First-principles data

Formula & Space group & System & Method & Remark & Result \\
\hline
Ca2NiN2 & I4/mmm, No. 139 & - & r²SCAN & - & maximum site-projected spin moment 1.125 μ_B \\
KFeMo2O8 & P-3m1 & neutral O vacancy (1-fold site), 36-atom cell & r²SCAN & - & mean outward displacement of first-shell atoms from the defect site 0.128 angstrom; largest displacement magnitude among host-lattice atoms 0.243 angstrom \\
CaLa2In9 & P4/mmm, No. 123 & - & r2SCAN+SOC & - & density of states N(E) averaged over approximately EF ± 0.4 eV 0.485 states/eV per atom \\
Sr2FeNbO6 (010) surface & P21/c, No. 14 & 8.3 Å film & r2SCAN+rVV10 & not the ground state & CBM depth below vacuum 4.49 eV \\
Ba2Cu2CoO2Se2 & I4/mmm & - & PBEsol & - & magnetization M 0.23 Bohr magnetons per atom \\
FeCo2 & R3m, No. 160 & substitutional Al on the Co site (Al(Co)) (16-fold site), 1 in 16 & vdW-DF-cx & - & density of states N(E) averaged over approximately EF ± 0.4 eV 1.146 states/eV per atom; degree of spin polarisation around EF -43.25 %; net spin magnetization integrated over the cell 40.52 μ_B; maximum site-projected spin moment 2.690 μ_B \\
Cu3AgGa2Al2Te8 & C2, No. 5 & - & r²SCAN & - & cell volume per atom 28.1 Å^3/atom \\
CaCu2O3 & Pmmn, No. 59 & substitutional In on the Ca site (In(Ca)), 1 in 8 & PBEsol & - & substitution energy E_sub 3.21 eV \\
Ba3Sn2O7 & I4/mmm, No. 139 & substitutional In on the Sn site (In(Sn)), 1 in 4 & PBEsol & - & substitution energy E_sub 2.36 eV \\
Ga3Al3AsSb5 & Pm, No. 6 & substitutional In on the Ga site (In(Ga)) (site 1 of 3), 1 in 6 & PBEsol & - & substitution energy E_sub 0.14 eV \\
PtCu (110) surface & Pmc21, No. 26 & 4.5 Å film & r²SCAN & - & mean nearest-neighbor separation 2.548 angstrom; slab thickness between the outermost nuclei 2.293 angstrom; shortest interatomic contact 2.505 angstrom \\
LaScO3 & P-6m2 & (11-20) surface, 14.8 Å film & mBEEF & doubtful: it includes the strain energy of another functional's geometry & specific surface energy 1.62 J m-2 \\
Cs2AlH3F2 & Amm2, No. 38 & - & r²SCAN & - & cell volume per atom 20.4 Å^3/atom \\
Zr3TaSe8 & - & P substituting for Se (site 4 of 4) in a sheet, 12.5% P & HSE03 & - & density of states N(E) averaged over approximately EF ± 0.4 eV 0.101 states/eV per atom \\
Ta4InSe4S4 & F-43m & - & PBEsol & - & cell volume per atom 21.5 Å^3/atom \\
SiTe & C2, No. 5 & free-standing 2D crystal, 1 layer & HSE06+D3 & - & cleaving energy 0.17 J m-2 \\